Calculated properties

SnSb$_{4}$Se$_{7}$ in No. 11
functional: r2SCAN+rVV10
minimum Sb–Se interatomic distance: 2.58 Å
minimum Sn–Se interatomic distance: 2.77 Å

HfBi$_{2}$ in No. 140
functional: r2SCAN+rVV10
minimum Bi–Bi interatomic distance: 3.06 Å
minimum Hf–Hf interatomic distance: 3.08 Å

Sr2InTeS5 in Cmc21
functional: r2SCAN+rVV10
minimum Te–S interatomic distance: 2.43 Å
minimum In–S interatomic distance: 2.44 Å
minimum Sr–S interatomic distance: 3.00 Å

Tl$_{2}$BaPbCl$_{6}$ in No. 14
functional: r2SCAN+rVV10
minimum Pb–Cl interatomic distance: 2.88 Å
minimum Ba–Cl interatomic distance: 3.03 Å
minimum Tl–Cl interatomic distance: 3.04 Å